Computed values

At the r²SCAN+rVV10//rev-vdW-DF2 level, the dissociation step *CHCO → *CH + *CO on the (111) facet of Mo (remark: not checked against measurements) shows a reaction energy (each species adsorbed separately) of 0.32 eV.
At the optB88-vdW//rev-vdW-DF2 level, conversion of surface-bound cyclo[C(C(CH2)2)CH(O)CHC(CH2)CHCH] to cyclo[C(C(CH2)2)CH(O)CHC(CH)CHCH] by O adatoms, with OH* as co-product, on Ru(0001) (remark: not checked against measurements) shows a reaction energy (each species adsorbed separately) of 1.25 eV.